Computed values

Compound & Space group & System & Functional & Remark & E_rel (q = -2, from the q = -3 geometry) [eV] & HR factor, q = -2, starting at the q = -3 geometry & Effective phonon frequency ħΩ for charge state -2 in the -2/-3 configuration coordinate diagram [meV] & E_rel (q = -3, from the q = -2 geometry) [eV] & HR factor, q = -3, starting at the q = -2 geometry & Effective phonon frequency ħΩ for charge state -3 in the -2/-3 configuration coordinate diagram [meV] \\
\hline
beta-Si3N4 & P63/m, no. 176 & titanium substitutional on silicon complexed with a magnesium substitutional on silicon (Ti_Si–Mg_Si), M_tot = 0 μ_B at q = -2, M_tot = 1 μ_B at q = -3 & HISS & the pair isn't bound at some charges; such values missed their lab check & 0.82 & 9.6 & 77 & 0.81 & 9.9 & 73 \\